Simulation summary

formula; space group; case; functional; result
KCsH2F4; I422; under biaxial strain of +2.4% in the (001) plane, other dimensions fixed; PBEsol; "E_strain 1.954 meV/atom; average in-plane normal stress (+ tensile, − compressive) 1.280 GPa"
Sr2TiRuO6; P4/mmm; +2.4% biaxial strain in the (100) plane; PET-OMat-S (machine-learned potential); "E_strain 12.87 meV/atom; average in-plane normal stress (+ tensile, − compressive) 6.685 GPa"
TaLaMg2O6; R-3; under biaxial strain of -2% in the (0001) plane; MACE-MPA-0 (machine-learned potential); "E_strain 10.83 meV/atom; average in-plane normal stress (+ tensile, − compressive) -6.701 GPa"
NaLaTi2O6; Amm2; +1.8% shear strain between [010] and [001]; PBE; E_strain 0.277 meV/atom
Ni3Cu3Sn2; Amm2; +1.5% biaxial strain in the (001) plane; MACE-MPA-0 (machine-learned potential); "E_strain 3.518 meV/atom; average in-plane normal stress (+ tensile, − compressive) 2.687 GPa"
selenium; P3121; ε_[0001] = +0.5%, uniaxial; LDA; "E_strain 0.133 meV/atom; σ_uniaxial (tensile > 0) 0.367 GPa"
MoWS4; R3m; under biaxial strain of +1.5% in the (0001) plane; PET-OMat-S+D3(BJ) (machine-learned potential); "E_strain 6.228 meV/atom; average in-plane normal stress (+ tensile, − compressive) 3.779 GPa"
LiInO2; I41/amd; +3% biaxial strain in the (001) plane; PBEsol; "E_strain 12.05 meV/atom; average in-plane normal stress (+ tensile, − compressive) 5.830 GPa"
ZnMgO2; Cm; +2% uniaxial deformation along [100], cell otherwise fixed; rigid-ion Morse (force field); "E_strain 2.467 meV/atom; σ_uniaxial (tensile > 0) 3.272 GPa"
SnGeTe2; P4/mmm; under biaxial strain of +1% in the (100) plane; PBEsol; "E_strain 1.734 meV/atom; average in-plane normal stress (+ tensile, − compressive) 1.032 GPa"
ZrHf3Se5Te3; Pm; under biaxial strain of -4.5% in the (001) plane; PBE+D3(BJ); "E_strain 35.53 meV/atom; average in-plane normal stress (+ tensile, − compressive) -5.052 GPa"
Se5Te; C2; under biaxial strain of -1.5% in the (010) plane; PBE+D3(BJ); "E_strain 2.854 meV/atom; average in-plane normal stress (+ tensile, − compressive) -1.183 GPa"